Computed values

crystal & space group & case & method & remark & result \\
\hline
tetragonal Cu$_{6}$Fe$_{2}$SnS$_{8}$(1 1 1) slab & P-4m2 & terminated by Cu$_{4}$FeS$_{4}$ over Cu$_{2}$FeSnS$_{4}$ & r2SCAN meta-GGA & - & WF 5.4 eV \\
cubic carbon & Fd-3m & substitutional As dopant adjacent to a C interstitial & HSE06 hybrid DFT & - & binding energy of the complex (As$_{\mathrm{C}}$[+1] + C$_{\mathrm{i}}$[+1] ⇌ (As$_{\mathrm{C}}$-C$_{\mathrm{i}}$)[+2], energy released on pairing) 0.33 eV; binding energy of the complex (As$_{\mathrm{C}}$[+1] + C$_{\mathrm{i}}$[0] ⇌ (As$_{\mathrm{C}}$-C$_{\mathrm{i}}$)[+1], energy released on pairing) 1.37 eV; binding energy of the complex (As$_{\mathrm{C}}$[+1] + C$_{\mathrm{i}}$[-1] ⇌ (As$_{\mathrm{C}}$-C$_{\mathrm{i}}$)[0], energy released on pairing) 4.25 eV; binding energy of the complex (As$_{\mathrm{C}}$[0] + C$_{\mathrm{i}}$[-1] ⇌ (As$_{\mathrm{C}}$-C$_{\mathrm{i}}$)[-1], energy released on pairing) 5.10 eV \\
cubic NiCu$_{3}$ & Pm-3m & dilute Sb dopant & r2SCAN meta-GGA & it replaces Cu; with a chemical potential of 0.0 eV for the replaced atom & solution energy referenced to the solute's elemental chemical potential -0.29 eV \\
GeAsSe & Pnna & (001) surface, ending in 2 Se over 2 As & r2SCAN+rVV10 & - & work of cleavage 19.5 meV/Å^2; tensile surface stress τ averaged over in-plane directions 0.1 N/m \\
lithium niobate-type zinc metagermanate & - & self-trapped hole (STH) & r2SCAN meta-GGA & - & self-trapping energy 0.29 eV; energy level above the valence band maximum 1.07 eV; energy cost of the lattice distortion 0.78 eV \\
monoclinic NaCaSiO$_{3}$(OH) & P2$_{1}$ & H vacancy & r2SCAN with HSE06 band edges & - & (+1/0) level relative to the valence band maximum 0.90 eV; (+1/0) level's depth below the conduction band minimum 5.39 eV; (0/-1) level relative to the valence band maximum 1.54 eV; (0/-1) level's depth below the conduction band minimum 4.75 eV \\
trigonal SrCa$_{2}$O$_{3}$ & P-3m1 & O interstitial & r2SCAN with HSE06 band edges & - & free-to-bound emission linewidth at room temperature (hole capture in charge state -2) 0.64 eV \\
tetragonal Mn$_{5}$GeB$_{2}$(0 0 1) slab & I4/mcm & terminated by half a plane of Ge over 2 Mn & r2SCAN meta-GGA & - & Mn magnetic moment (topmost sites, within atomic spheres) 3.14 Bohr magnetons \\
hexagonal Rb$_{6}$HgSe$_{4}$(10-10) slab & P6$_{3}$mc & terminated by Rb over 2 Rb, from the bulk band edges & r2SCAN+rVV10 & - & ionization energy 3.0 eV \\
tetragonal BaGe$_{2}$As$_{2}$ & P4$_{2}$mc & As vacancy & r2SCAN+rVV10 with HSE06 band edges & - & 300 K emission peak width (FWHM) for capture of a CBM electron by the 0 charge state 0.22 eV \\
hexagonal Ba$_{3}$Ta$_{6}$Si$_{4}$O$_{26}$(0001) slab & P-62m & terminated by Ba$_{3}$O$_{3}$ over 6 O, from the bulk band edges & HSE06 hybrid DFT & - & electron affinity -0.2 eV \\
tetragonal Sr$_{5}$Cu$_{2}$O$_{8}$(1 1 0) slab & I4/mmm & terminated by half a plane of Sr over 4 O, from the bulk band edges & HSE06 hybrid DFT & The ionisation energy lies outside the usual range, so it may be wrong & electron affinity -0.1 eV \\
Sr2GeO4 & Fddd & interstitial O & r2SCAN with HSE06 band edges & - & number of unpaired electrons per defect of charge +2 0.00; number of unpaired electrons per defect of charge +1 1; number of unpaired electrons per defect of charge 0 0.00; number of unpaired electrons per defect of charge -1 1; number of unpaired electrons per defect of charge -2 0.00 \\
tetragonal thulium oxide iodide & P4/nmm & I vacancy, in the growth environment that most promotes this defect & r2SCAN+rVV10 with HSE06 band edges & - & ΔE$_{f}$(q = +1) with the Fermi energy at the VBM -2.32 eV; ΔE$_{f}$(q = 0) with the Fermi energy at the VBM 0.94 eV; ΔE$_{f}$(q = -1) with the Fermi energy at the VBM 4.84 eV \\
monoclinic PdGeSeS$_{2}$(0 0 1) slab & C2/m & terminated by S over Ge, from the bulk band edges & r2SCAN+rVV10 & - & ionization energy 6.1 eV \\
orthorhombic Tm$_{3}$B$_{5}$O$_{12}$ & Pmna & N substituting for O, on the 4g position, fractional coordinates 0.25, 0.34, 0.25 & r2SCAN with HSE06 band edges & further charges may be stable & 300 K emission peak width (FWHM) for capture of a CBM electron by the 0 charge state 0.82 eV \\
elpasolite dicesium sodium yttrium hexachloride(1 1 0) slab & - & terminated by half a plane of Cl over Cs$_{2}$NaYCl$_{2}$ & r2SCAN+rVV10 & - & surface energy γ 0.3 J m-2 \\
Mg6SnO8 & Fm-3m & Ho on Mg's site & r2SCAN with HSE06 band edges & further charges may be stable; The perfect crystal gains by a distortion that a defect or a carrier set off in another calculation, so it is probably unstable at 0 K, and these numbers are for the undistorted form & N$_{unpaired}$ (excluding 4f, q = +1) 0.00; N$_{unpaired}$ (excluding 4f, q = 0) 1 \\
orthorhombic magnesium germanium nitride & Pna2$_{1}$ & Li substituting for Mg & r2SCAN with HSE06 band edges & further charges may be stable & (0/-1) level relative to the valence band maximum 1.03 eV; (0/-1) level's depth below the conduction band minimum 3.11 eV \\
Ti2Pt2SnSi & Pm & Si vacancy, site 1a at 0.25 0 0.24 & DD-RSH-CAM & - & (+2/+1) level relative to the valence band maximum 0.10 eV; (+2/+1) level's depth below the conduction band minimum 1.12 eV; (+1/0) level relative to the valence band maximum 0.19 eV; (+1/0) level's depth below the conduction band minimum 1.03 eV; (0/-1) level relative to the valence band maximum 0.52 eV; (0/-1) level's depth below the conduction band minimum 0.70 eV \\
MgO & - & Au migration by the interstitial mechanism, rock-salt, charge -1 & HSE06 hybrid DFT & this method missed its lab check & E$_{m}$ (3D) 0.94 eV \\
rhombohedral lithium metatantalate & R3c & Na$_{\mathrm{i}}$ migration, rhombohedral, +1 charge state & r2SCAN meta-GGA & - & E$_{m}$ (3D) 2.26 eV \\
hexagonal SnNb$_{3}$S$_{6}$(0001) slab & P6$_{3}$22 & terminated by half a plane of Sn over 3 S & r2SCAN meta-GGA & - & WF 4.4 eV \\
monoclinic Ba$_{2}$BiTaO$_{6}$ & - & O vacancy, Wyckoff site 8j, x = 0.03, y = 0.27, z = 0.31, optimal growth conditions for forming the defect & r2SCAN with HSE06 band edges & further charges may be stable; The perfect crystal gains by a distortion that a defect or a carrier set off in another calculation, so it is probably unstable at 0 K, and these numbers are for the undistorted form & formation energy with the Fermi level at midgap 1.67 eV \\
orthorhombic MnPd$_{2}$(1 0 0) slab & Pnma & terminated by Pd over MnPd & r2SCAN meta-GGA & - & outward shift δz of outer Pd atoms with respect to mid-slab -0.07 Å \\
Mg3ZnO4 & Pmmm & interstitial O & r2SCAN with HSE06 band edges & - & (0/-1) level relative to the valence band maximum 3.93 eV; (0/-1) level's depth below the conduction band minimum 0.95 eV; (-1/-2) level relative to the valence band maximum 3.94 eV; (-1/-2) level's depth below the conduction band minimum 0.94 eV \\
Ni3Cu & P-6m2 & (10-10) surface, ending in NiCu over 2 Ni & r2SCAN meta-GGA & - & WF 4.8 eV \\
tetragonal Ag$_{2}$HgSiS$_{4}$ & I-42m & S-on-Hg antisite defect & r2SCAN with HSE06 band edges & further charges may be stable & (0/-2) level relative to the valence band maximum 1.17 eV; (0/-2) level's depth below the conduction band minimum 0.36 eV \\
CuHg2GaS4 & I-4 & - & r2SCAN meta-GGA & - & shortest Cu–S distance 2.29 Å; shortest Ga–S distance 2.30 Å; shortest Hg–S distance 2.57 Å \\
C9H21P & P-1 & N on C's site, site 2i at 0.22 0.33 0.44, in equilibrium with the phases into which the crystal would decompose & r2SCAN+rVV10 with HSE06 band edges & - & formation energy with the Fermi level at midgap 2.06 eV \\
Ba6SrZr(BO3)6 & R-3 & Nb on Zr's site & r2SCAN with HSE06 band edges & further charges may be stable & number of unpaired electrons per defect of charge +1 0.00; number of unpaired electrons per defect of charge 0 1; number of unpaired electrons per defect of charge -1 2 \\
Nb4WMo3 & P4/mmm & (100) surface, ending in half a plane of Nb over WMo3 & r2SCAN meta-GGA & - & WF 3.5 eV \\